Computed values

PBEsol predicts that the band of the O-H stretch of OH bonded to Si (the higher in wavenumber of 2 such; one mode per cell) at the reacting site after the step Y-O-H* + HfCl4 → Y-O-HfCl3* + HCl (earlier: YCp3 binds at O-H and loses Cp as CpH, then H2O replaces the grafted group's Cp with OH, releasing CpH (twice)) on (101) surface of α-cristobalite SiO2 with 4.9 Q³ silanols/nm² (cell covering 1.6 square nanometres) (remark: not checked against measurements; another conformer than in r2SCAN+rVV10; one OH had gained or lost an atom beforehand, which the equation doesn't show; the product may have lower forms) has an infrared intensity per cell for polarization perpendicular to the surface of 44 km/mol.

r²SCAN+rVV10 predicts that the band of the Si-O stretch of OH bonded to Si (2 modes per cell) at the reacting site before the step O-H* + MoO2Cl2 → O-MoO2Cl* + HCl on Si(100)-(2×1), with one OH and one H on each dimer, and every OH on the same side of the row (1.2 nm² cell) (remark: not checked against measurements) has an infrared intensity per cell for polarization perpendicular to the surface of 130 km/mol.

r²SCAN+rVV10 gives the band of the rock of CH3 bonded to N (mixed with the antisymmetric N-C stretch of CH3 bonded to N; the 3rd highest in wavenumber of 3 such; 6 modes per cell) at the reacting site after the step S-H* + Hf(NMe2)4 → S-Hf(NMe2)3* + HNMe2 on germanium (100)-(2×1) surface with one SH group and one hydrogen atom per dimer and the groups lined up on one side of the row (cell covering 1.3 square nanometres) (remark: not checked against measurements; the product may have lower forms) an infrared intensity per cell for polarization perpendicular to the surface of 3.5 km/mol.

PBEsol gives the band of the antisymmetric N-C stretch of CH3 bonded to N (mixed with the rock of CH3 bonded to N; the higher in wavenumber of 2 such; one mode per cell) at the reacting site before the step NMe2* + H* → HNMe2 (earlier: HNMe2 dissociates at a bond to H) on adsorbate-free Rh(111) (cell covering 1.0 square nanometres) (remark: not checked against measurements) an infrared intensity per cell for polarization perpendicular to the surface of 0.0 km/mol.

rev-vdW-DF2 gives the band of the bend of SiH bonded to three Ru (mixed with the antisymmetric stretch of H bonded to Ru and Si; the lower in wavenumber of 2 such; 2 modes per cell) at the reacting site before the step SiH3* → SiH2* + H* (earlier: SiH4 dissociates at its bond to H) on adsorbate-free Ru(0001) (cell covering 1.0 square nanometres) (remark: not checked against measurements; other bonds also changed, which the equation doesn't show) an infrared intensity per cell for polarization perpendicular to the surface of 0.0 km/mol.

r²SCAN+rVV10 gives the band of the rock of CH3 bonded to Al (mixed with the antisymmetric Al-O stretch of O bonded to three Al; bend of OH bonded to two Al; the highest in wavenumber of 3 such; one mode per cell) at the reacting site after the step O-SiMe3* + Al2Me6 → O-Al2Me5* + SiMe4 (earlier: SiMe3(NMe2) binds at O-H and loses NMe2 as HNMe2) on hydroxylated α-Al2O3(0001), with 15.3 bridging OH per nm² (1.4 nm² cell) (remark: not checked against measurements; the product may have lower forms) an infrared intensity per cell for polarization perpendicular to the surface of 72 km/mol.

PBEsol predicts that the band of the bend of OH bonded to three La (mixed with the bend of OH bonded to Hf and two La; the 2nd highest in wavenumber of 4 such; 2 modes per cell) at the reacting site before the step O-H* + O-HfCl3* → (O)2HfCl2* + HCl (earlier: HfCl4 binds at O-H and loses Cl as HCl) on hydroxylated h-La2O3(0001) slab carrying 10.0 OH groups per nm² (cell covering 1.2 square nanometres) (remark: not checked against measurements; one of several forms of this termination) has an infrared intensity per cell for polarization perpendicular to the surface of 6.1 km/mol.

rev-vdW-DF2 predicts that the band of the N-H stretch of NH bonded to two Si (one mode per cell) at the reacting site after the step N-H* + HfI4 → N-HfI3* + HI on β-Si3N4(0001) (NH2: 6.0 nm⁻², NH: 6.0 nm⁻²) (cell covering 1.5 square nanometres) (remark: not checked against measurements; the product may have lower forms) has an infrared intensity per cell for polarization perpendicular to the surface of 3.4 km/mol.

PBEsol predicts that the band of the bend of OH bonded to Ga and In (the higher in wavenumber of 2 such; one mode per cell) at the reacting site after the step O-ZrCl3* + H2O → O-ZrCl2(OH)* + HCl (earlier: ZrCl4 binds at O-H and loses Cl as HCl) on InGaZnO4 (amorphous, surface OH: 6.9 nm⁻²) (cell covering 1.2 square nanometres) (remark: not checked against measurements; one small patch, and a learned potential made the glass; other bonds also changed, which the equation doesn't show; the product may have lower forms) has an infrared intensity per cell for polarization perpendicular to the surface of 3.7 km/mol.

rev-vdW-DF2 predicts that the band of the O-C stretch of CH3 bonded to O (one mode per cell) at the reacting site before the step OMe* → O* + CH3* (earlier: OMe is adsorbed alone) on adsorbate-free Mo(110) (cell covering 1.1 square nanometres) (remark: not checked against measurements) has an infrared intensity per cell for polarization perpendicular to the surface of 44 km/mol.

PBEsol gives the band of the rock of NH2 bonded to Al (mixed with the Al-N stretch of NH2 bonded to Al; the lower in wavenumber of 2 such; 2 modes per cell) at the reacting site before the step N-H* + N-Hf(NH2)3* → (N)2Hf(NH2)2* + NH3 (earlier: HfCl4 binds at N-H and loses Cl as HCl, then NH3 replaces the grafted group's Cl with NH2, releasing HCl (three times)) on AlN(10-10) surface with each top-layer Al capped by one NH2 and each top-layer N by one H (cell covering 0.9 square nanometres) (remark: not checked against measurements; another conformer than in r2SCAN+rVV10) an infrared intensity per cell for polarization perpendicular to the surface of 17 km/mol.

rev-vdW-DF2 predicts that the band of the antisymmetric Ir-O stretch of O bonded to two Ir and Ru (one mode per cell) at the reacting site after the step RuCp2 → Ru(C5H5)* + C5H5* on Ir(111) with fcc-site O at one-quarter-monolayer coverage in a (2×2) arrangement (cell covering 1.0 square nanometres) (remark: not checked against measurements; the product may have lower forms) has an infrared intensity per cell for polarization perpendicular to the surface of 0.0 km/mol.

PBEsol gives the band of the O-H stretch of hydrogen-bonded OH bonded to two Hf (the lower in wavenumber of 2 such; one mode per cell) at the reacting site after the step O-H* + Si2Cl6 → O-Si(SiCl3)Cl2* + HCl (SiCl3 = trichlorosilyl) on hydroxylated monoclinic HfO2(-111), with 2.3 terminal OH and 2.3 bridging OH per nm² (1.3 nm² cell) (remark: not checked against measurements; the product may have lower forms) an infrared intensity per cell for polarization perpendicular to the surface of 17 km/mol.